compound & symmetry & functional & polycrystalline longitudinal elastic wave velocity v$_l$ [km/s] & transverse elastic wave velocity in the polycrystal [km/s] & elastic Debye temperature θ$_D$ [K] \\
\hline
Mo$_6$PtCu & Pm$\bar{3}$ & PET-OMAD-S (machine-learned potential) & 5.759 & 2.972 & 403.5 \\
ordered Ba$_{0.5}$Ca$_{0.5}$Ag$_2$S$_2$ & C2/m & DFT-PBEsol & 4.146 & 2.078 & 249.8 \\
half-Heusler TaCoSn & - & PET-OMAD-S (machine-learned potential) & 4.839 & 2.608 & 337.1 \\
Ni$_2$PtB$_3$ & C2/m & DFT-PBEsol & 5.404 & 2.418 & 383.1 \\